Calculations on N on Si's site in diamond cubic Si (space group Fd-3m) (net spin 1 μB at charge 0 and 0 μB at charge -1) with DD-r²SCAN + one-dimensional multiphonon theory with HSE06 coupling (remark: from an extrapolated curve; other routes probably dominate; such values missed their lab check badly, and real capture can be far faster) yield a hole trapping cross-section at 300 K, direct multiphonon mechanism, trap charge -1 before capture of 9.1e-19 cm². With HSE06 + one-dimensional multiphonon theory, we obtain for the P–H complex (P_Si–H_i) in beta-Si3N4 (total magnetic moment 0 μB for q = 0 and 1 μB for q = -1) (remark: it has rearranged away from the named sites; one charge is never the lowest (negative U); from an extrapolated curve; such values missed their lab check badly, and real capture can be far faster) an electron capture cross section by direct multiphonon emission at 300 K for the defect in charge state 0 of 1.5e-15 cm², an electron capture cross section by direct multiphonon emission at 150 K for the defect in charge state 0 of 1.9e-15 cm², an electron capture cross section by direct multiphonon emission at 450 K for the defect in charge state 0 of 1.4e-15 cm², a direct multiphonon rate coefficient for electron capture at T = 300 K into the defect with initial charge q = 0 of 2.1e-08 cm³/s and a local Arrhenius activation energy of the electron-capture cross-section σn at about 300 K, trap charge 0 before capture of -0.01 eV.